{"formula": "KBiS2", "sg": "R-3m", "xc": "r2SCAN+SOC", "remark": "doubtful: it includes the strain energy of another functional's geometry", "ΔHf [eV per atom]": -0.9}
{"formula": "trigonal Ge5Si6Sn", "sg": "P31m, No. 157", "xc": "PBEsol", "ΔHf [eV per atom]": 0.1}
{"formula": "orthorhombic Cl4MgNa2", "sg": "Pbam, No. 55", "xc": "PET-MAD-S 1.6 (machine-learned potential)", "ΔHf [eV per atom]": -2.1}
{"formula": "orthorhombic As2Ba2Pb", "sg": "Cmc21, No. 36", "xc": "PBEsol", "ΔHf [eV per atom]": -0.8}
{"formula": "orthorhombic MoO6W", "sg": "Imma, No. 74", "xc": "LAK", "remark": "doubtful: it includes the strain energy of another functional's geometry", "ΔHf [eV per atom]": -2.3}
{"formula": "orthorhombic B4CoFe3Ni4", "sg": "Amm2, No. 38", "xc": "PBEsol", "ΔHf [eV per atom]": -0.3}
{"formula": "orthorhombic Co2Si2TiV", "sg": "Pmn21, No. 31", "xc": "PBEsol", "remark": "doubtful: it includes the strain energy of another functional's geometry", "ΔHf [eV per atom]": -0.8}
{"formula": "cubic S2Sn", "sg": "Pa-3, No. 205", "xc": "optB88-vdW", "ΔHf [eV per atom]": -0.3, "experiment": "S2Sn (P-3m1): formation enthalpy -36.7 kcal/mol (298 K)"}
{"formula": "trigonal S4Se3TeTi4", "sg": "P3m1, No. 156", "case": "free-standing 2D crystal, 1-layer", "xc": "MACE-MPA-0 (machine-learned potential)", "remark": "doubtful: it includes the strain energy of another functional's geometry", "ΔHf [eV per atom]": -1.2}
{"formula": "CdNi2O4", "sg": "Fd-3m", "xc": "LDA", "ΔHf [eV per atom]": -1.1}
{"formula": "monoclinic Se3TeW2", "sg": "P21/m, No. 11", "xc": "r2SCAN+rVV10", "remark": "doubtful: it includes the strain energy of another functional's geometry", "ΔHf [eV per atom]": -0.4}
{"formula": "monoclinic C4Ge5Si", "sg": "Cm, No. 8", "xc": "r2SCAN", "remark": "doubtful: it includes the strain energy of another functional's geometry", "ΔHf [eV per atom]": 0.8}